With DD-PBE0 on HSE06 geometries, we obtain for Si_Hf in m-hafnium oxide (charge state +1, total spin 1/2, approximate point group C1) a spin population summed over all Hf atoms of -0.02 electrons, a spin population summed over all O atoms of 1.03 electrons and a spin population summed over all Si atoms of -0.01 electrons.